Calculated properties

compound, functional, interface energy per unit area [J m-2]
Ru2Si/InGaAs2(110) interface, r2SCAN, 1.04
LaSi2/ZnSe(110) interface, r2SCAN, -0.29
Er3Si5/diamond(110) interface, r2SCAN, 3.81
TiCo3/3C-SiC(001) interface, r2SCAN, 1.70